Calculated properties

bare monoclinic HfO2(-111), surface Hf atom (bonded to 6 O, and to Cl of the adsorbate; 1.1 Å below the adsorbate-free surface's top heavy atom; one of 2 alike) beside intact adsorbed AlCl3, coverage 0.76 per nm²
functional: PBEsol ΔSCF on r²SCAN+rVV10 geometries
remark: its lab check passed, but had no case like this; less sure for a transition metal in a compound
ΔBE(Hf 4f7/2) vs. the substrate peak: 0.18 eV